Calculated properties

Crystal & System & Functional & Remark & Result \\
\hline
gas-phase addition WOF4 + SiH3N(CH3)2 → W(N(CH3)2)(SiH3O)F4 & - & PW6B95-D3(BJ)//ωB97X-D3(BJ) & not checked against measurements & activation enthalpy at 298 K (from separated reactants, singlet path) 14.6 kJ/mol \\
homogeneous gas reaction in which Ti(CH$_3$)Cl$_3$ and SiH$_2$I$_2$ swap ligands to yield TiCl$_3$I and SiH$_2$ICH$_3$ & - & ωB97M-V//ωB97X-D3(BJ) & not checked against measurements & activation enthalpy at 298 K (from separated reactants, singlet path) 118.4 kJ/mol \\
the gas-phase ligand exchange GeH3Cl + SiH4 → GeH4 + SiH3Cl & - & r2SCAN-D4//ωB97X-D3(BJ) & not checked against measurements & activation enthalpy at 298 K (from separated reactants, singlet path) 171.7 kJ/mol \\
gas-phase abstraction pathway from Ga(C$_2$H$_5$)$_3$ + O to Ga(CH$_3$CH)(C$_2$H$_5$)$_2$ + OH & - & PW6B95-D3(BJ)//ωB97X-D3(BJ) & the same calculation in ωB97M-V missed its lab check on activation energies; the saddle lies below the separated products & activation enthalpy at 298 K (from separated reactants, triplet path) -104.9 kJ/mol \\
gas-phase ligand exchange Rh(C2H4)2(acac) + SiH2Cl2 → Rh(C2H4)2Cl + SiH2ClOC(CH3)(CHC(CH3)(O)) & acac: acetylacetonate & ωB97M-V//ωB97X-D3(BJ) & not checked against measurements; the saddle lies below the separated products & activation enthalpy at 298 K (from separated reactants, singlet path) 54.7 kJ/mol \\
the gas-phase ligand exchange RuCl4 + SiH(CH3)3 → RuHCl3 + SiCl(CH3)3 & - & ωB97M-V//ωB97X-D3(BJ) & not checked against measurements; a ground state's spin is unsure & activation enthalpy at 298 K (from separated reactants, singlet path) 24.1 kJ/mol \\
homogeneous gas reaction in which SiHBr$_3$ and SiH$_4$ swap ligands to yield SiH$_2$Br$_2$ and SiH$_3$Br & - & PW6B95-D3(BJ)//ωB97X-D3(BJ) & not checked against measurements & activation enthalpy at 298 K (from separated reactants, singlet path) 171.5 kJ/mol \\
the gas-phase addition WOF4 + SiCl(CH3)3 → W(Si(CH3)3(O))ClF4 & - & r2SCAN-D4//ωB97X-D3(BJ) & not checked against measurements & activation enthalpy at 298 K (from separated reactants, singlet path) 73.0 kJ/mol \\
the gas-phase abstraction SiH(CH3)3 + Cl → SiH(CH2)(CH3)2 + HCl & - & r2SCAN-D4//ωB97X-D3(BJ) & the same calculation in ωB97M-V missed its lab check on activation energies; the saddle lies below the separated products & activation enthalpy at 298 K (from separated reactants, doublet path) -46.4 kJ/mol \\
gas-phase abstraction Sc(MeCp)3 + OH → Sc(cyclo[C(CH2)CHCHCHCH])(MeCp)2 + H2O & - & PW6B95-D3(BJ)//ωB97X-D3(BJ) & the same calculation in ωB97M-V missed its lab check on activation energies; the saddle lies below the separated products & activation enthalpy at 298 K (from separated reactants, doublet path) -168.1 kJ/mol \\
the gas-phase ligand exchange TaH3(CH3O)2 + SiH4 → TaH4(CH3O) + SiH3OCH3 & - & CCSD(T)//ωB97X-D3(BJ) & not checked against measurements; the saddle lies below the separated products; its basis overbinds saddles with such heavy atoms, so the barrier is probably too low & activation enthalpy at 298 K (from separated reactants, singlet path) 49.2 kJ/mol \\
the gas-phase abstraction BBr3 + GeH3 → BBr2 + GeH3Br & - & r2SCAN-D4//ωB97X-D3(BJ) & the same calculation in ωB97M-V missed its lab check on activation energies; the saddle lies below the separated products & activation enthalpy at 298 K (from separated reactants, doublet path) 48.7 kJ/mol \\
gas-phase abstraction Rh(C2H4)2(acac) + NH2 → Rh(CH3C(O)CHC(CH2)O)(C2H4)2 + NH3 & acac: acetylacetonate & r2SCAN-D4//ωB97X-D3(BJ) & the same calculation in ωB97M-V missed its lab check on activation energies & activation enthalpy at 298 K (from separated reactants, doublet path) 2.1 kJ/mol \\
the gas-phase protolysis Rh(EtCp)(CO)2 + CH3CH2OH → Rh(CH3CH2O)(CO)2 + EtCpH & EtCpH: 1-ethylcyclopentadiene & PBE0-D3(BJ)//ωB97X-D3(BJ) & the same calculation in ωB97M-V missed its lab check on activation energies; the saddle lies below the separated products & activation enthalpy at 298 K (from separated reactants, singlet path) 88.5 kJ/mol \\
vapor-phase SiCl$_2$ insertion into a bond of RhH(CO)$_4$ producing Rh(SiHCl$_2$)(CO)$_4$ & - & PBE0-D3(BJ)//ωB97X-D3(BJ) & the same calculation in ωB97M-V missed its lab check on activation energies & activation enthalpy at 298 K (from separated reactants, singlet path) 36.2 kJ/mol \\
vapor-phase SiF$_2$ insertion into a bond of Si(CH$_3$)$_4$ producing CH$_3$Si(CH$_3$)$_2$SiF$_2$CH$_3$ & - & ωB97M-V//ωB97X-D3(BJ) & this method missed its lab check on activation energies & activation enthalpy at 298 K (from separated reactants, singlet path) 141.5 kJ/mol \\
gas-phase oxidative addition Pt(acac)2 + CH3OH → PtH(CH3O)(acac)2 & acac: acetylacetonate & r2SCAN-D4//ωB97X-D3(BJ) & the same calculation in ωB97M-V missed its lab check on activation energies & activation enthalpy at 298 K (from separated reactants, singlet path) 161.1 kJ/mol \\
the gas-phase silylation WH2Cp2 + SiHCl3 → WH(SiCl3)Cp2 + H2 & - & PW6B95-D3(BJ)//ωB97X-D3(BJ) & not checked against measurements & activation enthalpy at 298 K (from separated reactants, singlet path) 140.9 kJ/mol \\
gas-phase reaction MoCp2 + cyclo[NHSiH2NHSiH2] → MoH(cyclo[NSiH2NHSiH2])Cp2 & second reactant: a molecular model of a silazane ring of two Si; surface modeled: silicon nitride & PBE0-D3(BJ)//ωB97X-D3(BJ) & not checked against measurements; a structure keeps a stray imaginary mode & activation enthalpy at 298 K (from separated reactants, singlet path) 27.6 kJ/mol \\
vapor-phase oxidative addition Rh(Me-amd)(CO)$_2$ + N$_2$H$_4$ ⟶ Rh(Me-amd)(NH$_2$)$_2$(CO)$_2$ & Me-amd: N,N'-dimethylacetamidinate & PW6B95-D3(BJ)//ωB97X-D3(BJ) & the same calculation in ωB97M-V missed its lab check on activation energies; spin-contaminated & activation enthalpy at 298 K (from separated reactants, singlet path) 200.3 kJ/mol \\
the gas-phase abstraction W((CH3)3CN)2(N(CH3)2)2 + CH3 → W(CH3C(CH2)(CH3)N)((CH3)3CN)(N(CH3)2)2 + CH4 & - & PBE0-D3(BJ)//ωB97X-D3(BJ) & the same calculation in ωB97M-V missed its lab check on activation energies & activation enthalpy at 298 K (from separated reactants, doublet path) 34.4 kJ/mol \\
gas-phase protolysis WHCp2Cl + HCl → WCp2Cl2 + H2 & - & PBE0-D3(BJ)//ωB97X-D3(BJ) & the same calculation in ωB97M-V missed its lab check on activation energies & activation enthalpy at 298 K (from separated reactants, singlet path) 139.4 kJ/mol \\
gas-phase conversion of Si(OCH$_3$)$_4$ to CH$_3$OSi(OCH$_3$)(PH$_2$)OCH$_3$ via protonolysis by PH$_3$ with release of CH$_3$OH & - & ωB97M-V//ωB97X-D3(BJ) & this method missed its lab check on activation energies & activation enthalpy at 298 K (from separated reactants, singlet path) 207.6 kJ/mol \\
gas-phase protolysis SiH3N(CH3)2 + CH3C(O)OH → SiH2(N(CH3)2)(OC(CH3)(O)) + H2 & - & PW6B95-D3(BJ)//ωB97X-D3(BJ) & the same calculation in ωB97M-V missed its lab check on activation energies & activation enthalpy at 298 K (from separated reactants, singlet path) 69.1 kJ/mol \\